First-principles data

1. gaseous PtMe3(NH2)⁺, doublet, cation of: amidotrimethylplatinum: ωB97X-D3(BJ) q_Hirshfeld(Pt) 0.62 e, minimum Hirshfeld partial charge on any one CH3 ligand -0.04 e, most positive methyl ligand charge (Hirshfeld) 0.10 e, net charge on the amido ligand from Hirshfeld population analysis 0.22 e, unpaired spin population on platinum from Hirshfeld analysis 0.16, Hirshfeld spin density on each methyl ligand 0